We ran HSE06+D3 on MgPSe2S (C2/m) and found that its ΔHf is -0.79 eV atom⁻¹.
When ZrOTe (P4/nmm) is calculated with HSE06, the average volume per atom is 21.0 Å³ per atom.
When MoZn5 (Cmmm) is calculated with r2SCAN, the total magnetic moment per atom is 0.00 Bohr magnetons per atom.
We ran HSE06 on Mg3Ta4O12F2 (R-3m) and found that its calculated band gap is 4.32 eV.
We ran r²SCAN+U on Sr7W16AsO48 (P1) and found that its K0 is 88 GPa.
When ZrTi2Ge (Cmcm) is calculated with r2SCAN, the ΔHf is -0.62 eV atom⁻¹.
We ran r²SCAN+rVV10 on Na6Zn4O6(O2) (P-1) and found that its average volume per atom is 12.9 Å³ per atom.
We ran HSE06 on CsTbZnSe3 (Cmcm) (remark: 4f levels left out) and found that its calculated band gap is 3.00 eV.
We ran r2SCAN on the Nb4WSi3(001) surface (I4/mcm) (slab: large) and found that its Ead of O using r²SCAN is -2.86 eV.
When Ca7CuNi12O32 (Cm) is calculated with r²SCAN+U, the K0 is 145 GPa.
When the VAlB(010) surface (Cmcm) is calculated with the study of adsorption in BEEF-vdW (on RPBE's structures), the BEEF-vdW ensemble spread of the H* binding energy is 0.12 eV, the σ(E_ads) of OH from the BEEF-vdW ensemble is 0.23 eV and the BEEF-vdW error estimate for the adsorption energy of H relative to that of OH is 0.13 eV.
We ran r²SCAN+rVV10 on MgHgCd2S4 (I-42m) and found that its volumetric mass density is 4.90 g/cm3, its formation energy with respect to competing phases is 29 meV/atom and its energy of cohesion is 3.04 eV atom⁻¹.
When CaMg14FeO16 (Pmmm) is calculated with r²SCAN+U+rVV10, the ΔHf is -2.93 eV atom⁻¹.
We ran r2SCAN on the (10-1) surface of Sr3B6O11F2 (P21) and found that its specific surface energy is 0.79 J/m².
We ran RPBE on the (10-10) surface of In2Bi (P63/mmc) (remark: perhaps lowered by a distortion) and found that its specific surface energy is 0.19 J/m².
We ran r2SCAN on Sr4CaO5 (I4/m) and found that its shear elastic modulus is 63 GPa and its modulus of elasticity is 155 GPa.